DFT results

With transition-state theory on r2SCAN+rVV10, we obtain for the reaction O-SiHCl2* + H2O2 → O-SiHCl(OOH)* + HCl (co-reactant's ligand exchange; following O-H* + SiHCl3 → O-SiHCl2* + HCl; the grafted Si is bonded to one O of the surface) on α-cristobalite SiO2(101) with 4.9 single silanols per nm² (1.63 nm² cell) (remark: this method missed its lab check on barriers; a higher saddle may lie on the way) a log_10 k(300 °C) for barrier crossing by the adsorbed reactant (k in s⁻¹) of 7.0 and a log_10 k(400 °C) for barrier crossing by the adsorbed reactant (k in s⁻¹) of 7.5.
Calculations on one H2O molecule in glassy CaMgSi2O6 (lowest-energy interstitial site of one cell, centre 2.2 Å from the nearest pristine host atom, shortest contact with the host H···O 1.43 Å) with r2SCAN on r2SCAN+rVV10 geometries (remark: not checked against measurements; a learned potential made the glass; for the intact gas, which may also react with the glass) yield a solution energy (relative to the free gas, negative if bound) of -0.83 eV.